First-principles data

Compound	Case	Functional	Remark	Result
protonolysis reaction Ga(C₂H₅)₂I(g) + HI(g) → Ga(C₂H₅)I₂(g) + C₂H₆(g)	-	PBE0-D3(BJ)//ωB97X-D3(BJ)	the same calculation in ωB97M-V missed its lab check on activation energies	H(TS) − H(separated reactants) at 298 K on the singlet (S = 0) surface 12.2 kJ/mol
reaction Ru(hfac)2(CO)2* → Ru(CF3C(O)CC(CF3)O)(hfac)(CO)2* + H* on Ru(0001) precovered with 3.8 NH per nm²	1.59 nm² cell, hfac: hexafluoroacetylacetonate	r2SCAN+rVV10//rev-vdW-DF2	the same calculation in rev-vdW-DF2 missed its lab check on clean surfaces' barriers	energy barrier for the surface reaction from the adsorbed initial state 0.79 eV; transition-state destabilization relative to the clean surface, both energies referenced to the gas (positive = less stable) 0.31 eV
amorphous multicomponent oxide with In, Ga and Zn cations in a mole ratio of 4:1:1	O atom (bonded to 2 In and 1 Ga; 2.73 Å from the defect) at an O vacancy (charge +2; the missing O was bonded to 4 In; nearest metals In at 2.0 Å, In at 2.3 Å, In at 2.5 Å, In at 2.6 Å and In at 3.1 Å)	HSE06 on r2SCAN geometries	such values missed their lab check; a learned potential made the glass; includes a lasting rearrangement of the glass	¹⁷O NMR quadrupolar coupling parameter C_Q 3.13 MHz
iodine transfer from cyclo[CH(SiI₃)CHCHCHCH]* to the Si-terminated ZrSi₂(021) surface (axes c < a < b), giving cyclo[CH(SiI₂)CHCHCHCH]* + I*	-	r2SCAN+rVV10//rev-vdW-DF2	the same calculation in rev-vdW-DF2 missed its lab check	energy barrier for the surface reaction from the adsorbed initial state 0.66 eV; apparent activation barrier, referenced to the gas-phase reactant -1.21 eV
Pca2₁ HfO₂ with Mg on 6.25% and Nb on 12.5% of the cation sites	stress-free, single Hf₂₆Nb₄Mg₂O₆₄ special quasirandom structure, lowest-barrier path found without constraints for polarization reversal in 32 formula units	LDA	not checked against measurements	ΔE_sw (switching barrier) 51.4 meV per formula unit
GaP (F-43m) with Cd on 1.56% of the Ga sites (3.9×10²⁰ cm⁻³)	periodic array of neutral dopants, at the undoped r2SCAN lattice, no spin-orbit coupling	LAK on r2SCAN geometries	not checked against measurements	E_v(doped) − E_v(undoped) for the lowest sublevel of the split edge -0.345 eV; spectral weight carried by the lowest component of the split valence band maximum 13 %; doping-induced shift of the second-lowest VBM-derived level 0.097 eV; SW of the 2nd-lowest VBM sublevel 86 %
monoclinic zirconium(IV) oxide	Mg-N pair (MgZr–NO), charge +2, at a 3-fold site of O, C1 symmetry, local vibrational mode: the highest of 2, mainly a stretch of O-N	r2SCAN	its lab check passed, but had no case like this	change in harmonic vibrational frequency on ¹⁵N labelling of the ¹⁴N atom of the defect -20.6 1/cm; ¹⁶O → ¹⁸O isotope shift of the harmonic frequency for an O atom 1.31 Å from the defect N atom -25.2 1/cm
OH-covered a-SiO₂ with 4.1 OH nm⁻²	reaction O-H* + O-SiF3* → (O)2SiF2* + HF (later ligand exchange; following O-H* + SiF4 → O-SiF3* + HF; the grafted Si is bonded to one O of the surface), 1.45 nm² simulation cell	RPBE//r2SCAN+rVV10	not checked against measurements; one patch of a glass that a learned potential made	E_rxn to fully separated products 0.65 eV; pre-desorption reaction energy (to adsorbed products) 0.64 eV; desorption energy of the gaseous product 0.01 eV
a free-standing (001) film of 6 cation layers cut from monoclinic (P21/c) Hf0.5Zr0.5O2	Hf and Zr in alternate planes, 2×1 cell, bare, doped with 1 Ti for Hf per 53 Å² cell, dopants in the outermost cation layer at the face with the lower vacuum level before doping	LDA on r2SCAN+rVV10 geometries	not checked against measurements; includes a lasting rearrangement of the host	energy of solution of rutile TiO₂ with formation of monoclinic HfO₂ -0.694 eV per Ti; change in vacuum level difference upon doping (initially higher-E_vac face minus initially lower-E_vac face) -0.32 eV
bare Ir(111) substrate	ordered monolayer of the sulfonic acid C6H6O3S (R-SO3H → RSO3* + ½ H2, R = phenyl)	optB88-vdW on rev-vdW-DF2 geometries	not checked against measurements; a thicker slab probably binds a little more strongly; a small difference, which magnifies errors	reaction energy per additional molecule as coverage goes from 3.93 to 4.49 nm⁻² (negative if favourable) -1.4 eV; reaction energy per additional molecule as coverage goes from 4.49 to 5.24 nm⁻² (negative if favourable) -1.7 eV
amorphous In-Ga-Zn oxide (In:Ga:Zn = 1:4:1)	In atom (with a share of the trapped electrons; neighbours O at 2.19 and 2.22 Å; nearest metal Ga at 3.28 Å; 2.49 Å from the defect) at an O vacancy holding one H (charge -1; as H on metal; the missing O was bonded to 1 In and 2 Ga; nearest metals Ga at 1.8 Å, Ga at 2.0 Å, In at 2.5 Å, Zn at 3.3 Å and Ga at 3.4 Å)	r2SCAN	not checked against measurements; a learned potential made the glass; it may ionize in a larger cell; metals trap two of the electrons, and in HSE06 such forms are almost never as stable as charge +1; without the cell's charged background, about 0.2 eV higher per unit of positive charge; with the core hole its sign may differ	initial-state In 1s core-level shift (CLS) from the mean In binding energy in the defect-free film -0.39 eV; initial-state In 1s core-level binding energy shift relative to the same atom in the defect-free structure -0.54 eV
the second intermediate in the aqueous cleavage of the Si-Ge bond of SiH2(GeH3)-GeH3 (a cluster model of SiGe) by HF2⁻	no further explicit waters, etchant at 1 mol/L, associative path; at this point: with the bond broken and a new group on the center	B3LYP-D4/C-PCM	-	Si–Ge(leaving group) distance 3.812 Å; Si–F bond distance (new bond) 1.660 Å; angle between the newly formed bond and the leaving-group bond 172 degrees